DFT results

| Crystal | Case | Theory | Remark | Ni 2p3/2 core-level shift with respect to the substrate line [eV] | Ni 2p3/2 initial-state shift vs. the substrate line [eV] | Ni 2p3/2 XPS shift due to final-state effects, measured from the substrate's own peak [eV] |
|---|---|---|---|---|---|---|
| clean (010) face of orthorhombic NiSi (Pnma, shortest axis b) | surface Ni atom (bonded to 4 Si, and to Ga of the adsorbate; 0.1 Å below the adsorbate-free surface's top heavy atom) beside reacted GaMe3 (split into CH3Ga (on Ni and Si) and 2 × CH3 (on Si)), coverage 0.89 per nm² | r2SCAN ΔSCF on r2SCAN+rVV10 geometries | its lab check passed, but had no case like this; the thin slab distorts; the surface is metastable, as it has a lower form; other products may be lower | -0.57 | -0.62 | 0.05 |